Calculated properties

PBE0-D3(BJ)/SMD//B3LYP-D4 with no outer waters predicts that the aqueous conversion of [Ti(C6H5O3)(OH)(H2O)3]²⁺ (distorted octahedral, singlet, ligand bound by 1 carbonyl O and 1 phenolic O) to [TiO(C6H6O3)(H2O)4]²⁺ (octahedral, singlet, ligand bound by 1 phenolic O, protonated at carbonyl O) (balanced by liquid water; ligand, in any protonation state: maltolate) (remark: not checked against measurements) has a standard Gibbs free energy change at 25 °C of 9.4 kJ mol⁻¹.
DD-r2SCAN gives a complex of a Zr-on-Al substitution and a Ge-on-Al substitution in corundum (alumina) (lowest-energy configuration for each charge state) (remark: not checked against measurements) a V_rel (q = -1, E_F = VBM) of 23.5 Å^3 and a relaxation volume at charge -1, Fermi level at the bottom of the conduction band of 15.4 Å^3.
PBEsol on rescaled r2SCAN geometries predicts that a pair of substitutional tungsten atoms on the Cu sublattice of Cu (copper) (space group Fm-3m) (supercell with 108 lattice sites) (remark: not checked against measurements; the interaction reaches far, so further shells and periodic images may matter; only an order of magnitude, with no vibrational entropy) has a log₁₀ K_eq for the pairing reaction X + Y ⇌ XY at 100 °C (dilute limit, concentrations normalized per host atom) of 14.2 and a log₁₀ K_eq for the pairing reaction X + Y ⇌ XY at 400 °C (dilute limit, concentrations normalized per host atom) of 8.2.
ωB97X-D3(BJ) gives the ligand redistribution BBr2CH3(g) + Al(CH3)3(g) → BBr(CH3)2(g) + Al(CH3)2Br(g) an entropy of reaction at 298 K and 1 bar of 7.4 J/(mol K) and a vibrational zero-point term in Δ_rH of 5.6 kJ mol⁻¹.
rev-vdW-DF2 with HSE06 band edges predicts that an I-on-S substitution in sphalerite (zinc sulfide) (Δμ_i = 0 for all elements, relative to the elemental phases) (remark: not converged with the cell's size; not checked against measurements) has a formation energy with the Fermi level at midgap of 1.50 eV and a lowest-formation-energy charge state at midgap of 1 e.
DD-PBE0 on HSE06 geometries predicts that a complex of a F interstitial and a Cl-on-C substitution in 4H-silicon carbide (space group P6_3mc) (S = 1/2 defect in 4H, Q = +1, occupying C_h, ~C1 symmetry) has a net unpaired spin on all carbon atoms combined of 0.25 electrons, a net unpaired spin on all chlorine atoms combined of 0.02 electrons, a net unpaired spin on all fluorine atoms combined of 0.01 electrons and a net unpaired spin on all silicon atoms combined of 0.72 electrons.
RPBE ΔSCF on r2SCAN+rVV10 geometries gives a surface Co atom (bonded to 9 Co, and to 2 C of the adsorbate; 0.2 Å above the adsorbate-free surface's top heavy atom) beside the adsorbed product of the step ZnEt2 → ZnEt* + Et* on bare Co(0001) (coverage 1.19 per nm²) (remark: its lab check passed, but had no case like this; its calibration, in a metal, may not carry over; the product may have lower forms; about the mean of a spin-split line) a Co 2p3/2 BE (vs. E_F, one-point calibration to experiment) of 778.18 eV.
r2SCAN+rVV10 gives the (100) surface of rock salt (Fm-3m) AlN (μ_H2O − E_H2O(gas) = -1.0 eV at 0 K, lowest-energy termination among those considered) (remark: not checked against measurements) a surface water coverage of 9.2 H2O per nm².
LDA on r2SCAN+rVV10 geometries predicts that a freestanding HfO2 membrane with (101) faces and 6 cation layers, derived from the tetragonal P42/nmc polymorph (indexed on a 3.6 × 3.6 × 5.2 Å cell, with 2 H2O taken up on each face, doped with 1 La for Hf and 1 interstitial H per 45 Å² cell, dopants in the second cation layer at the face with the lower vacuum level before doping) (remark: the same calculation in r2SCAN+rVV10 missed its lab check; the doped film is only metastable) has an E_seg vs. slab center (negative favors segregation) of 0.333 eV per La.
r2SCAN+rVV10 gives an F atom (in F5Mo; bonded to Mo, and to Hf of the surface) of reacted MoF6 (split into F5MoO (with O from the slab, on Hf) and F (on Hf)) on hydroxylated m-HfO2(001) slab with 7.6 bridge-bonded OH per nm² of surface (adsorbed at an areal density of 0.95/nm²) (remark: other products may be lower) a bond distance R(F–Mo) of 2.15 Å, a F(adsorbate)-Hf(surface) bond distance of 2.09 Å and a height h above the top non-H atom of the adsorbate-free slab of 0.8 Å.
LAK on r2SCAN geometries gives an In atom (bonded to 6 O at 2.05 to 2.48 Å) in non-crystalline In–Ga–Zn oxide with [In]:[Ga]:[Zn] = 2:1:3 (melt-quench model no. 7, without defects) (remark: such values missed their lab check, which had only other elements; a learned potential made the glass) a ¹¹⁵In C_Q of -351 MHz.
r2SCAN+rVV10 predicts that the reaction Al-O + H2 → Al-H + H-O of one molecule with one Al-O bond in amorphous-phase Zr2Al2O7 (at a 1.73 Å Al–O bond taken as representative, attacked Al coordinated to 4 O, leaving O to 2 Al and 1 Zr at angles of 117° and 130° to the bond, IS with the molecule adjacent) (remark: a learned potential made the glass; other bonds change too) has a Bader charge on Al at the site of attack of 2.48 e, a QTAIM charge of the leaving O atom of -1.54 e, an atoms-in-molecules (AIM) net charge of the molecule's attacking hydrogen of -0.10 e and a Bader charge on the transferred H atom of 0.09 e.
DFT (r2SCAN) predicts that α-phase Ga2O3 (R-3c) where Sb occupies 1.56% of the Ga sites, dopant density 6.5 × 10²⁰ cm⁻³ (periodic neutral impurities, r2SCAN lattice of the undoped host, spin-orbit coupling neglected) (remark: not checked against measurements) has a VBM energy of the doped crystal relative to the pristine VBM, after alignment at the host cores of -0.009 eV, a spectral weight P_Km(k) of the valence band edge state of 98 % and an antimony character of the valence band edge of 0.1 %.
r2SCAN+rVV10//rev-vdW-DF2 gives the dissociation of adsorbed HfH(NH2)F into adsorbed Hf(NH2)F and H on the Hf/N-terminated HfN(100) surface (remark: the same calculation in rev-vdW-DF2 missed its lab check) an activation energy (E_a) relative to the adsorbed reactant state of 0.70 eV.
PBEsol ΔSCF on r2SCAN geometries gives Co on C's site in C (space group Fd-3m) (charge +1, atom: C with 4 C at 1.51 to 1.55 Å, 2.6 Å from the defect) (remark: such values missed their lab check; one k-point can split like atoms by about 0.3 eV) a C 1s binding energy shift with respect to the pristine bulk of 0.80 eV.
LC-ωPBE-D3(BJ)/SMD//B3LYP-D4 gives B–N bond rupture of B(NH2)2–NHB(NH2)2, a boron nitride cluster model, by water-solvated HF with H3O⁺ (3 more waters included explicitly, 1 mol dm⁻³ etchant with its components already associated, proceeds associatively) (remark: this method missed its lab check; in ωB97M-V/SMD it lies below a neighboring minimum, so is no barrier from that side) a TS3 free energy referenced to the free reactants (H transfer, 25 °C) of -65.0 kJ mol⁻¹ and a Gibbs free energy of the fourth transition state (H transfer) relative to the separated reactants at 25 °C of -67.8 kJ mol⁻¹.
DFT (r2SCAN) gives a N-on-O substitution in HfSiO4 (hafnium silicate) (space group I4_1/amd) (net magnetization 0 μB (q = +1), 1 μB (q = 0)) (remark: one charge is never the lowest (negative U); the same atoms are lower as another defect; the spin is unsure; this method missed its lab check) a charge-state transition level (+/0) referenced to the VBM of 0.36 eV and a charge-state transition level (+/0) under the CBM of 5.63 eV.
B3LYP-D4/C-PCM predicts that the aqueous cleavage of the Si-C bond of Si(OH)3-CH3 (a cluster model of a low-k organosilicate) by acid hydrolysis with H3O⁺ (2 further explicit waters, etchant at 1 mol/L, dissociative path) (remark: this method missed its lab check; probably too high, as the hydronium must stay beside the bond) has a Gibbs free energy rise ΔG (25 °C, between the two barrier-defining points of ωB97M-V) of 162.1 kJ mol⁻¹.
harmonic transition-state theory on optB88-vdW//rev-vdW-DF2 predicts that the elementary step BH2OC(CH3)(CHC(CH3)(O))(ads) → acac(ads) + BH2(ads) on the Mo(111) surface (acac: acetylacetonate) (remark: the same calculation in rev-vdW-DF2 missed its lab check on barriers; a lower, chelated state may have been missed) has a log10 of the forward rate constant in s⁻¹ at 200 °C of 9.9, a log10 of the forward rate constant in s⁻¹ at 300 °C of 10.4 and a log10 of the forward rate constant in s⁻¹ at 400 °C of 10.7.
DD-RSH-CAM gives a K interstitial in MgZnSe2 (space group P-4m2) (alloy with ordered site occupancies) (remark: the carriers may be the host's own; a lower state may be missing; a further charge may be stable; this method missed its lab check) a max. stable charge state q of 1 e and a lowest stable charge state of 0.00 e.
DFT (r2SCAN) predicts that an O atom (neighbours Ga at 2.07 Å (which has 6 O), In at 2.11 Å (6 O), In at 2.14 Å (6 O), In at 2.42 Å (7 O); 3.67 Å from the defect) at an O vacancy (charge +2; the missing O was bonded to 2 In and 2 Ga; nearest metals In at 1.8 Å, Ga at 2.1 Å, In at 2.2 Å, Ga at 2.6 Å and Ga at 3.4 Å) in amorphous InGaO_x (In/Ga = 2/1) (remark: not checked against measurements; a learned potential made the glass; includes a lasting rearrangement of the glass; without the cell's charged background, about 0.2 eV higher per unit of positive charge; with the core hole its sign may differ) has an initial-state O 1s core-level binding energy shift relative to the O average in the defect-free film of -0.85 eV and a ΔE_B(O 1s, initial state) with respect to the same site in the defect-free cell of -0.62 eV.
rev-vdW-DF2 predicts that the band of the Ru-C stretch of CH3 bonded to Ru (one mode per cell) at the reacting site after the step InMe3 → InMe2* + Me* on Ru(0001) covered by a quarter monolayer of hcp-hollow O in a (2×2) structure (supercell cross-section 1.0 nm²) (remark: the product may have lower forms) has an average length of the stretching bonds of 2.160 Å.
RPBE on rescaled r2SCAN geometries predicts that a freestanding 0.21 nm (110) film of OsAl (space group Pm-3m) (1 monolayer, 300 K, transport along [001]) (remark: not checked against measurements; the relaxation wasn't fully converged) has a G_ball/W (ΔE_F = -0.2 eV) of 4.77 G₀/nm, a G_ball/W (ΔE_F = -0.1 eV) of 4.48 G₀/nm, a G_ball/W (ΔE_F = +0.1 eV) of 3.44 G₀/nm and a G_ball/W (ΔE_F = +0.2 eV) of 3.49 G₀/nm.
DFT (r2SCAN) predicts that an added Ru atom in a-Ge2As3Se5 (charge state q = +4, lowest-energy site per supercell, averaged over supercells) (remark: this method missed its lab check; a learned potential made the glass; charge or spin leaves the guest in some cells; the guest binds to a flaw of the glass in some cells) has a distance from Ru to its nearest neighbor of 2.41 Å.
hybrid DFT (HSE06) gives an O vacancy with added N near the interface of amorphous Al2O3 on amorphous InGaZnO4 (1.5 Å into the amorphous InGaZnO4 from interface 1) (remark: one site in one model; the passivant doesn't stay bonded at the defect; the defect moves or rebonds away from this site; a nearby site is lower; a lower state of another sort isn't counted; includes a wider rearrangement of the stack; its depth differs with its charge; this method missed its lab check) a +5/+4 CTL referenced to the VBM of amorphous InGaZnO4 of 1.59 eV.
ωB97M-V/C-PCM//B3LYP-D4 gives solution-phase oxidation of the Ge-Ge linkage of GeH(GeH3)(OH)-GeH3 (a molecular cluster representing germanium) by H2O2 together with HCl in water (multi-step oxidation pathway, 3 extra explicit waters, 1 mol L⁻¹ pre-associated etchant) (remark: this method missed its lab check; ωB97M-V's barriers for Ge and SiGe are far above those from measured etch rates) a Gibbs free energy barrier at 25 °C (largest rise from the reactants or any preceding minimum) of 112.4 kJ mol⁻¹ and a base-10 logarithm of the per-bond Eyring rate in s⁻¹ at 25 °C and a pre-associated etchant concentration of 1 mol L⁻¹ of -6.9.
PBEsol on HSE06 geometries predicts that a complex of an O vacancy and a Si-on-Y substitution in bixbyite yttrium oxide (charge 0, spin 1/2, on the Y site with 6 O at a mean 2.28 Å, about C1 symmetry, nucleus: Y with 5 O at 2.14 to 2.36 Å, 3.83 Å from the atom with the most spin) (remark: this charge is never the stable one; the isotropic part lacks core polarization) has a ⁸⁹Y Fermi contact coupling a_iso of -12.7 MHz and an Y-89 axial HFCC b (A∥ = a_iso + 2b) of -1.49 MHz.
DFT (r2SCAN) gives the 12 non-hydroxyl O atoms (those within 4 Å of the defect) at interstitial H (charge +1; as a hydroxyl; nearest metals In at 2.6 Å, In at 2.7 Å, In at 2.7 Å, In at 2.8 Å and In at 2.8 Å) in amorphous InZnO_x (In/Zn = 5/1) (remark: not checked against measurements; a learned potential made the glass; without the cell's charged background, about 0.2 eV higher per unit of positive charge) an average initial-state O 1s BE shift vs. the same atoms in the defect-free cell of 0.02 eV.
hybrid DFT (HSE06) gives a V_O–H complex near the SiO2/polar GaN interface (depth 1.4 Å in a-SiO2 from interface 2 with the N face (000-1) of GaN) (remark: one site in one model; this method missed its lab check) an isotropic HFCC (29Si) of the atom with the largest spin population, charge state 0 of -678.5 MHz.
r2SCAN-D4/SMD//B3LYP-D4 gives Si-C bond cleavage of SiF3-CH=CH2 by OH⁻ (aq), a model cluster for low-k dielectric films, pristine or plasma-treated (associative attack at 1 molar etchant, with 3 more water molecules included explicitly) (remark: this method missed its lab check) a Gibbs free energy of association of the separated reactants into the reactant complex at 25 °C of 31.0 kJ mol⁻¹, a Gibbs energy change from the separated reactants to the first intermediate (adduct) at 25 °C of -56.5 kJ mol⁻¹, a free energy of the second transition state (formation of the Si–O bond) relative to the isolated reactants at 25 °C of -15.6 kJ mol⁻¹, a Gibbs free energy change from the separated reactants to the second intermediate, an adduct, at 25 °C of -16.8 kJ mol⁻¹, a Gibbs energy of the third transition state relative to the separated reactants (Si-C breaking and H transfer, 25 °C) of 54.9 kJ mol⁻¹ and a Gibbs free energy change from the separated reactants to the product complex at 25 °C of -150.6 kJ mol⁻¹.
DFT (r2SCAN) gives Sn_Ga with added H near the a-HfO2/a-InGa3Zn2O8 interface (within non-crystalline InGa3Zn2O8, 1.2 Å from interface no. 1) (remark: one site in one model; includes a wider rearrangement of the stack; its depth differs with its charge; not checked against measurements) an E_b(H) at constant q = 0 (vs. free H atom, E_b > 0 means bound) of 3.03 eV.
optB88-vdW//rev-vdW-DF2 gives the elementary step BH2OC(CH3)(CHC(CH3)(O))* → BHOC(CH3)(CHC(CH3)(O))* + H* over the Ir(211) slab (remark: not checked against measurements; a bond is so stretched that an adsorbate may be little more than its pieces; a lower, chelated state may have been missed) a reaction energy at infinite separation of the adsorbed species of -0.58 eV.